Simulation summary

Y4CSeS2 in P2/m
functional: r²SCAN
interband ε$_{2}$ at 0.5 eV: 38
interband ε$_{2}$ at 0.75 eV: 16
interband ε$_{2}$ at 1 eV: 8.2
interband ε$_{2}$ at 1.25 eV: 5.8
interband ε$_{2}$ at 1.5 eV: 6.0
interband ε$_{2}$ at 2 eV: 3.6

PtRuCrMo in Pmmm, #47
functional: r²SCAN
interband ε$_{2}$ at 0.5 eV: 65
interband ε$_{2}$ at 0.75 eV: 37
interband ε$_{2}$ at 1 eV: 39
interband ε$_{2}$ at 1.25 eV: 43
interband ε$_{2}$ at 1.5 eV: 43
interband ε$_{2}$ at 2 eV: 43

Ga$_{9}$Ni$_{2}$Y$_{3}$ in Immm, #71
functional: r²SCAN
interband ε$_{2}$ at 0.5 eV: 42
interband ε$_{2}$ at 0.75 eV: 35
interband ε$_{2}$ at 1 eV: 33
interband ε$_{2}$ at 1.25 eV: 34
interband ε$_{2}$ at 1.5 eV: 27
interband ε$_{2}$ at 2 eV: 25

La4GePS2 in P2/m
functional: r2SCAN+rVV10
interband ε$_{2}$ at 0.5 eV: 2.6
interband ε$_{2}$ at 0.75 eV: 2.1
interband ε$_{2}$ at 1 eV: 4.1
interband ε$_{2}$ at 1.25 eV: 7.3
interband ε$_{2}$ at 1.5 eV: 7.4
interband ε$_{2}$ at 2 eV: 5.6

GaPdSr in P2$_{1}$/c, #14
functional: r²SCAN
interband ε$_{2}$ at 0.5 eV: 72
interband ε$_{2}$ at 0.75 eV: 54
interband ε$_{2}$ at 1 eV: 35
interband ε$_{2}$ at 1.25 eV: 23
interband ε$_{2}$ at 1.5 eV: 21
interband ε$_{2}$ at 2 eV: 14

Rh$_{3}$YAs in I4mm, #107
functional: r²SCAN
interband ε$_{2}$ at 3 eV: 16
interband ε$_{2}$ at 5 eV: 6.3

PdTi$_{4}$Si in P4/mcc, #124
functional: r²SCAN
interband ε$_{2}$ at 0.5 eV: 79
interband ε$_{2}$ at 0.75 eV: 49
interband ε$_{2}$ at 1 eV: 44
interband ε$_{2}$ at 1.25 eV: 35
interband ε$_{2}$ at 1.5 eV: 31
interband ε$_{2}$ at 2 eV: 19

InZnYb in P6$_{3}$/mmc, #194
functional: r²SCAN
interband ε$_{2}$ at 0.5 eV: 96
interband ε$_{2}$ at 0.75 eV: 43
interband ε$_{2}$ at 1 eV: 18
interband ε$_{2}$ at 1.25 eV: 20
interband ε$_{2}$ at 1.5 eV: 22
interband ε$_{2}$ at 2 eV: 15

MgPtAl3 in Pnma
functional: r²SCAN
interband ε$_{2}$ at 0.5 eV: 68
interband ε$_{2}$ at 0.75 eV: 73
interband ε$_{2}$ at 1 eV: 69
interband ε$_{2}$ at 1.25 eV: 44
interband ε$_{2}$ at 1.5 eV: 34
interband ε$_{2}$ at 2 eV: 26

hexagonal Laves phase Be$_{2}$V
functional: r²SCAN
interband ε$_{2}$ at 3 eV: 15
interband ε$_{2}$ at 5 eV: 7.3

Ag$_{4}$Sb$_{3}$Se$_{8}$ in R-3m, #166
functional: r2SCAN+rVV10
interband ε$_{2}$ at 0.5 eV: 19
interband ε$_{2}$ at 0.75 eV: 4.7
interband ε$_{2}$ at 1 eV: 2.2
interband ε$_{2}$ at 1.25 eV: 3.1
interband ε$_{2}$ at 1.5 eV: 5.5
interband ε$_{2}$ at 2 eV: 7.2

Ga$_{3}$Zn$_{2}$Ca$_{2}$ in C2/m, #12
functional: r²SCAN
interband ε$_{2}$ at 0.5 eV: 61
interband ε$_{2}$ at 0.75 eV: 38
interband ε$_{2}$ at 1 eV: 30
interband ε$_{2}$ at 1.25 eV: 24
interband ε$_{2}$ at 1.5 eV: 26
interband ε$_{2}$ at 2 eV: 23